Computed values

Crystal, Space group, System, Functional, Remark, Mean distance from Si to 4 O neighbours (for the defect's Si) [Å], Bond length O-Si (the shortest at the defect) [Å]
beta-gallium sesquioxide, C2/m, "Si–O defect pair (Si_Ga–O_i), net charge -1, gallium site of coordination number 4, defect symmetry C1", PBEsol at r²SCAN's lattice, the structure may be metastable in r2SCAN, 1.728, 1.705